{"formula": "lanthanum disilicate (001)/tungsten carbide (10-10)", "xc": "r2SCAN+rVV10", "remark": "this method missed its lab check", "high-frequency relative permittivity ε∞ of the film normal to the interface": 3.27}
{"formula": "Pd16S7(110)/Ti2AlC(0001)", "xc": "r2SCAN+rVV10", "ideal work of separation (W_sep) [J/m^2]": 4.63, "shortest interatomic distance across the interface [Å]": 2.34, "ΔΦ (film relative to the substrate) [eV]": 0.28}
{"formula": "platinum(111) deposited on ZrO2-terminated cubic perovskite-structured barium zirconate (001)", "xc": "r2SCAN+rVV10", "remark": "this method failed a lab check: a work of adhesion's change between two substrates", "separation work [J/m^2]": 1.43, "Wad (capped at 2γ_metal) [J/m^2]": 1.43, "θc [deg]": 109}
{"formula": "NbO2I bilayer", "xc": "r2SCAN+rVV10", "work of adhesion (Wad) [J/m^2]": 0.272, "shear stiffness [GPa/nm]": 15.9, "interlayer distance between facing atomic planes [Å]": 3.153}
{"formula": "Ni3Sb on CdS(0001)", "xc": "r2SCAN with HSE06 band edges", "remark": "this method failed its lab check", "Schottky barrier height for electrons [eV]": 0.35, "Schottky barrier height for holes [eV]": 1.81}
{"formula": "Y2C on diamond(110)", "xc": "DFT-r2SCAN", "interface energy [J/m^2]": 3.77}
{"formula": "LaSc0.25Al0.75O3/Ba0.5Sr0.5Hf0.25Ti0.75O3 heterojunction, coherently strained to (001)-oriented K0.5Na0.5NbO3", "xc": "a dielectric-dependent hybrid with spin–orbit coupling", "remark": "this method failed a lab check: barrier for electrons", "conduction band offset of the second layer with respect to the first layer [eV]": -2.365}
{"formula": "Ta5B6/3C-SiC(001) interface", "xc": "r2SCAN with HSE06 band edges", "remark": "this method failed its lab check", "Schottky barrier height for electrons [eV]": 0.97, "Schottky barrier height for holes [eV]": 1.25}
{"formula": "As substituting for Ge or Si at the interface between Si0.5Ge0.5 and the Ge(001) substrate", "case": "1.55·10¹⁴ at./cm²", "xc": "DFT-HSE06", "remark": "the alloy is an ordered stand-in", "ΔE vs. main interface site (Ge site, Ge interior) [eV]": 0.15, "ΔE vs. main interface site (Ge site, Si0.5Ge0.5 atomic layer 1) [eV]": 0.03, "dopant energy on the Ge lattice site in the second Si0.5Ge0.5 atomic layer from the interface, relative to the primary interface site [eV]": 0.00, "site energy when replacing germanium in the interior of Si0.5Ge0.5, with the main interface site taken as zero [eV]": -0.06}
{"formula": "trigonal lanthanum oxide (0001)/nickel(111)", "xc": "r2SCAN+rVV10", "remark": "this method missed its lab check", "total (electronic + ionic) dielectric constant of the film's bulk phase along the interface normal": 24.9, "surface-normal component of the film material's bulk electronic dielectric tensor": 4.42}
{"formula": "HfSiS(001)/magnesium boron nitride (10-12)", "xc": "r2SCAN+rVV10", "shortest interatomic distance across the interface [Å]": 1.96, "interfacial dipole energy [eV]": 0.71}
{"formula": "a-La0.9Zr0.1O1.13N0.28 on a gallium nitride substrate", "xc": "r2SCAN with hybrid band edges", "remark": "a learned potential made the glass; this method failed a lab check: barrier for electrons", "conduction-band offset ΔEc (barrier for electrons) [eV]": 1.135}
{"formula": "ScRh3(100)/hafnium dihydride (101)", "xc": "r2SCAN+rVV10", "ideal work of separation (W_sep) [J/m^2]": 4.34, "shortest interatomic distance across the interface [Å]": 1.78, "ΔΦ (film relative to the substrate) [eV]": 1.13}
{"formula": "nickel monoaluminide (110)/LaGa2(10-11)", "xc": "r2SCAN+rVV10", "ideal work of separation (W_sep) [J/m^2]": 2.25, "shortest interatomic distance across the interface [Å]": 2.42, "ΔΦ (film relative to the substrate) [eV]": 1.15}
{"formula": "a-Ge0.6Al0.4O1.1N0.47 on a 4H-SiC substrate", "xc": "dielectric-dependent PBE0", "remark": "a learned potential made the glass", "computed gate dielectric bandgap [eV]": 5.123}
{"formula": "nickel monoboride (010)/holmium monosulfide (100)", "xc": "r2SCAN+rVV10", "ideal work of separation (W_sep) [J/m^2]": 1.92, "shortest interatomic distance across the interface [Å]": 2.54, "ΔΦ (film relative to the substrate) [eV]": 2.84}